We ran r2SCAN+rVV10 with HSE06 band edges on P63/mmc Zr(10-10) on P63mc GaN(10-10) (remark: this method failed a lab check: a barrier's change between two metals on one substrate) and found that its electron injection barrier is 1.16 eV and its hole injection barrier is 2.04 eV. We ran r2SCAN+rVV10 with HSE06 band edges on NaTl-type LiGa (111) on antifluorite K$_2$Te (111) (remark: this method failed a lab check: a barrier's change between two metals on one substrate) and found that its electron injection barrier is 0.94 eV and its hole injection barrier is 1.84 eV.